Computed values

crystal, space group, case, theory, result
AlZnSrBa, No. 160, "substitutional lanthanum on the strontium site (La(Sr)), substitution level 1/7", HISS, density of states N(E) averaged over approximately EF ± 0.4 eV 0.752 states/eV per atom
YB6, No. 221, "substitutional lead on the yttrium site (Pb(Y)), substitution level 1/8", AM05, density of states N(E) averaged over approximately EF ± 0.4 eV 0.125 states/eV per atom
BiIrSc, No. 216, -, WC, density of states N(E) averaged over approximately EF ± 0.4 eV 0.813 states/eV per atom
Zr6N, C2/m, "C substituting for N, 1 in 4", PBEsol, density of states N(E) averaged over approximately EF ± 0.4 eV 0.957 states/eV per atom
V2TiSe6, -, "substitutional bismuth on the vanadium site (Bi(V)) in a sheet, substitution level 1/6", LDA, density of states N(E) averaged over approximately EF ± 0.4 eV 0.577 states/eV per atom; degree of spin polarisation around EF -1.98 %; total spin magnetic moment of the cell 0.788 μB; max. atomic spin moment ms 0.505 μB
Hf2ZrIrN, Cmcm, -, r2SCAN+SOC, density of states N(E) averaged over approximately EF ± 0.4 eV 0.451 states/eV per atom
GaRuSc, No. 189, -, r2SCAN+SOC, density of states N(E) averaged over approximately EF ± 0.4 eV 0.498 states/eV per atom
RhHfP, No. 157, "neutral phosphorus vacancy (V(P)) (next to 6 Hf and 3 Rh), supercell of 27 atoms", r²SCAN, density of states N(E) averaged over approximately EF ± 0.4 eV 0.515 states/eV per atom
Ti3GeN, No. 63, "neutral titanium vacancy (V(Ti)) (14-fold site), supercell of 30 atoms", r2SCAN+D3(BJ), density of states N(E) averaged over approximately EF ± 0.4 eV 0.519 states/eV per atom
Sn2Ag4Se5, No. 2, "substitutional phosphorus on the selenium site (P(Se)) (next to 6 Sn), substitution level 1/15", r2SCAN+SOC, density of states N(E) averaged over approximately EF ± 0.4 eV 0.463 states/eV per atom
Ba2ZnGa3Al4, C222, "Cd substituting for Ga (5-fold site), 1 in 9", PBEsol, density of states N(E) averaged over approximately EF ± 0.4 eV 0.321 states/eV per atom
SnTi4N2O, No. 187, "neutral interstitial nitrogen (N(i)), supercell of 32 atoms", HSE06, density of states N(E) averaged over approximately EF ± 0.4 eV 0.360 states/eV per atom